Computed values

Within LDA, the SnIr2Sc3(110) surface [P4/mmm] (8.8 Å slab) (remark: doubtful: it includes the strain energy of another functional's geometry) is found to have a γ_surf of 1.66 J/m².

Within GGA-PBEsol, the In3CuCo(11-20) surface [P3m1] (8.8 Å slab) is found to have a γ_surf of 1.04 J/m².

the Al2SrBa2As4(010) surface [C2/m] (8.3 Å slab) was studied in GAM (remark: doubtful: it includes the strain energy of another functional's geometry), where its γ_surf equals 0.64 J/m².

the SnAuCu(110) surface [F-43m] (8.6 Å slab) was studied in TM (remark: doubtful: it includes the strain energy of another functional's geometry), where its γ_surf equals 1.05 J/m².

Within vdW-DF-cx, the Zn2NBr(100) surface [Pna21] (12.4 Å slab) (remark: doubtful: it includes the strain energy of another functional's geometry) is found to have a γ_surf of 0.96 J/m².

the Sn6InNi4(001) surface [I-42m] (14.1 Å slab) was studied in HSE (remark: doubtful: it includes the strain energy of another functional's geometry), where its γ_surf equals 0.54 J/m².

the Sc2AsS(11-20) surface [R-3m] (13.1 Å slab) was studied in HSE (remark: doubtful: it includes the strain energy of another functional's geometry), where its γ_surf equals 1.23 J/m².

Within MACE-MPA-0 (machine-learned potential), the NiMg2O3(11-20) surface [P-3m1] (4.5 Å slab) is found to have a γ_surf of 2.00 J/m².

The (10-10) surface of Sc4Pd2CuIn [R-3m] (5.4 Å film) was studied in HSE12 (remark: doubtful: it includes the strain energy of another functional's geometry), where its γ_surf equals 1.41 J/m².

Within r²SCAN+SOC, the face-centered cubic Ir(311) surface (10.4 Å slab) (remark: doubtful: it includes the strain energy of another functional's geometry) is found to have a γ_surf of 3.09 J/m².

the AuNbHf(100) surface [P4/nmm] (8.5 Å slab) was studied in SevenNet-0 (machine-learned potential), where its γ_surf equals 1.79 J/m².

Within r²SCAN, the CdCa2AsSb(100) surface [Cmc21] (6.6 Å slab) is found to have a γ_surf of 0.84 J/m².